DFT results

ZnSn₂O₅ (space group Cmcm, orthorhombic), Li_{Zn} by r²SCAN with HSE06 band edges => unpaired electron count at charge +1 0.00, unpaired electron count at charge 0 1, unpaired electron count at charge -1 0.00
SrSnV₂O₈ (space group C2/c, monoclinic), Va_{Sn} by r²SCAN with HSE06 band edges (remark: further charges may be stable) => unpaired electron count at charge +3 1, unpaired electron count at charge +2 0.00, unpaired electron count at charge +1 1, unpaired electron count at charge 0 0.00, unpaired electron count at charge -1 1, unpaired electron count at charge -2 0.00
BaCaMgSbP (space group Cmc2₁, orthorhombic), C_{Sb} by r²SCAN+rVV10 with HSE06 band edges (remark: further charges may be stable) => unpaired electron count at charge +2 1, unpaired electron count at charge 0 1, unpaired electron count at charge -1 0.00
clinopyroxene MgGeO₃ (space group C2/c, monoclinic), Cl_{O}, frac. coords [0.12, 0.26, 0.12], Wyckoff symbol 8f by r²SCAN with HSE06 band edges => unpaired electron count at charge +1 0.00, unpaired electron count at charge 0 1, unpaired electron count at charge -1 0.00
MgSnAsP (space group I2₁2₁2₁, orthorhombic), Mg_{Sn} by r²SCAN+rVV10 with HSE06 band edges (remark: further charges may be stable) => unpaired electron count at charge -1 1, unpaired electron count at charge -2 0.00
ScNbO4 (space group Pnc2), W on Nb's site by r²SCAN with HSE06 band edges => unpaired electron count at charge +1 0.00, unpaired electron count at charge 0 1
Ga4Sb3As (space group I-42m), As on Ga's site by r²SCAN+rVV10 with HSE06 band edges (remark: further charges may be stable) => unpaired electron count at charge +2 0.00, unpaired electron count at charge +1 1, unpaired electron count at charge 0 0.00
Ba₆SnNb₄O₁₈ (space group R3̄m, rhombohedral), Sn_{Nb}, Wyckoff site 6c, atomic coordinates 0, 0, 0.28 by r²SCAN with HSE06 band edges (remark: further charges may be stable) => unpaired electron count at charge 0 1, unpaired electron count at charge -1 0.00
LiCuCO₃ (space group P2₁/c, monoclinic), Vac_{Li} by r²SCAN with HSE06 band edges (remark: further charges may be stable) => unpaired electron count at charge 0 1, unpaired electron count at charge -1 0.00
2H-WSe2 (space group P63/mmc), Pd on W's site by r²SCAN+rVV10 with HSE06 band edges => unpaired electron count at charge -1 1
Cd₃BeS₄ (space group I4̄2m, tetragonal), Vac_{Cd}, site 2a: 0 0 0 by r²SCAN with HSE06 band edges => unpaired electron count at charge +2 0.00, unpaired electron count at charge -1 1, unpaired electron count at charge -2 0.00
BaWO₄ (space group P2₁/c, monoclinic), Wᵢ by r²SCAN with HSE06 band edges => unpaired electron count at charge +6 0.00, unpaired electron count at charge +5 1, unpaired electron count at charge +4 0.00, unpaired electron count at charge +3 1, unpaired electron count at charge +1 1, unpaired electron count at charge 0 2